First-principles data

AlScLu2O6 (space group R3, #146), neutral O interstitial, 40-atom cell, from the pure elements by mBEEF (remark: doubtful: it includes the strain energy of another functional's geometry) -> formation energy 0.6 eV
MoKCs2F6 (space group Fm-3m, #225), neutral F-site vacancy, 30-atom cell, from the pure elements by N12 (remark: doubtful: it includes the strain energy of another functional's geometry) -> formation energy 6.1 eV
Co4InSe8 (space group F-43m), neutral Co vacancy, 26-atom cell, from the pure elements by r²SCAN+rVV10 -> formation energy 2.5 eV
In3Ga2Te5 (space group C2/m), neutral In-on-Te antisite (site 1 of 3), 30-atom cell, from the pure elements by PET-OMat-S (machine-learned potential) -> formation energy 0.6 eV
In2NP (space group Cm, #8), neutral O in an interstitial position, 36-atom cell, from the pure elements by HSE06 (remark: doubtful: it includes the strain energy of another functional's geometry) -> formation energy -1.4 eV
TaZrLaN3 (space group P2_1/m, #11), neutral La-site vacancy, 24-atom cell, from the pure elements by TM (remark: doubtful: it includes the strain energy of another functional's geometry) -> formation energy 4.3 eV
HfZrGe2O8 (space group Pm), neutral Ge-on-Hf antisite, 48-atom cell, from the pure elements by OFR2 (remark: doubtful: it includes the strain energy of another functional's geometry) -> formation energy 6.0 eV
La7Ir3 (space group P63mc), neutral La vacancy (site 1 of 3), 40-atom cell, Ir-rich by r2SCAN -> formation energy 1.7 eV
NbHf2TiO8 (space group Cmmm, #65), neutral O-site vacancy (next to 2 Hf and 1 Ti), 24-atom cell, from the pure elements by r2SCAN (remark: doubtful) -> formation energy 7.1 eV
Hf2Mo4CN5 (space group C2), neutral Hf vacancy, 36-atom cell, from the pure elements by PBEsol -> formation energy 4.3 eV
Al6GaP4As3 (space group Imm2, #44), neutral Ga on the P site (site 2 of 2), 28-atom cell, from the pure elements by PET-OMat-S (machine-learned potential) -> formation energy 3.3 eV
GaAl2AsSb2 (space group Cm), neutral Ga-on-As antisite, 36-atom cell, from the pure elements by r2SCAN -> formation energy 2.6 eV
Mo2W3Ta3 (space group Amm2, #38), neutral Ta-site vacancy (next to 2 Mo, 2 Ta and 4 W), 32-atom cell, from the pure elements by PET-MAD-S 1.6 (machine-learned potential) -> formation energy 3.8 eV
In2TeS4 (space group I4/m, #87), neutral S-site vacancy, 28-atom cell, from the pure elements by vdW-DF2 (remark: doubtful: it includes the strain energy of another functional's geometry) -> formation energy 1.5 eV
GaCuTa4 (space group P4/mcc, #124), neutral O in an interstitial position, 24-atom cell, from the pure elements by HSE06 (remark: doubtful: it includes the strain energy of another functional's geometry) -> formation energy -2.8 eV
ZnRh4Hf2Mg (space group R-3m, #166), neutral Rh on the Zn site, 32-atom cell, from the pure elements by TM (remark: doubtful: it includes the strain energy of another functional's geometry) -> formation energy 1.5 eV
ZnHf5Sb3 (space group P6_3/mcm, #193), neutral Hf-site vacancy (7-fold site), 36-atom cell, from the pure elements by PBEsol -> formation energy 1.6 eV
Bi2PdY6 (space group P31m, #157), neutral Bi-site vacancy, 27-atom cell, from the pure elements by r2SCAN -> formation energy 3.6 eV
AlGaAg2Se4 (space group I-4, #82), neutral Ag on the Al site, 32-atom cell, from the pure elements by PET-MAD-S 1.6 (machine-learned potential) -> formation energy 3.2 eV
ScPtAl (space group Pnma), neutral Al interstitial, 24-atom cell, from the pure elements by AM05 (remark: doubtful: it includes the strain energy of another functional's geometry) -> formation energy 1.7 eV
Hf8C4N3 (space group C2/m, #12), neutral N on the C site (site 2 of 3), 30-atom cell, from the pure elements by r2SCAN -> formation energy -1.6 eV
CuY2Mg2 (space group C2/c, #15), neutral Mg-site vacancy, 30-atom cell, from the pure elements by SG4 (remark: doubtful: it includes the strain energy of another functional's geometry) -> formation energy 1.5 eV
ZrSnO3 (space group R-3, #148), neutral Zr interstitial, 40-atom cell, from the pure elements by optB86b-vdW (remark: doubtful: it includes the strain energy of another functional's geometry) -> formation energy -1.4 eV
Cd2K2STe2 (space group C2/m, #12), neutral Te interstitial, 28-atom cell, from the pure elements by HSE06 -> formation energy 1.0 eV
SnZnCu2O4 (space group C2/m, #12), neutral Zn on the Sn site, 32-atom cell, from the pure elements by HSE06 (remark: doubtful: it includes the strain energy of another functional's geometry) -> formation energy 2.4 eV
Al5Co2Ti (space group I4/mmm, #139), neutral Al-site vacancy (13-fold site), 32-atom cell, from the pure elements by PBEsol -> formation energy 3.1 eV
Al2Cu2Ca (space group I4/mmm, #139), neutral Cu-site vacancy (4-fold site), 30-atom cell, from the pure elements by HSE06 (remark: doubtful: it includes the strain energy of another functional's geometry) -> formation energy 0.2 eV
SrTeO4 (space group I41/a), neutral Sr vacancy, 24-atom cell, from the pure elements by TM (remark: doubtful: it includes the strain energy of another functional's geometry) -> formation energy 11.2 eV
Sc3Ru2In3 (space group P31m), neutral In-on-Sc antisite, 24-atom cell, from the pure elements by PBEsol -> formation energy 1.3 eV
PtSr2H4 (space group I4/mmm, #139), neutral H-site vacancy (12-fold site), 35-atom cell, from the pure elements by PBEsol -> formation energy 0.3 eV
Cu6Pd (space group R-3m, #166), neutral Pd on the Cu site (site 3 of 3), 28-atom cell, Cu-rich by PBEsol -> formation energy -0.3 eV
Ge4Si (space group Cm), neutral Ge vacancy (site 2 of 8), 50-atom cell, Ge-rich by MACE-MPA-0 (machine-learned potential) -> formation energy 1.9 eV